## EtSH adsorbed on bare monoclinic HfO2(-111), coverage 0.76 per nm², intact
r²SCAN+rVV10 results
remark: at best metastable, as a reacted form is lower in r2SCAN+rVV10
shortest S-Hf bond length between adsorbate and surface: 2.78 Å
length of the shortest S-H···O H-bond, measured from the adsorbate H atom to the acceptor: 1.84 Å
maximum adsorption-induced S–H bond length change: 0.035 Å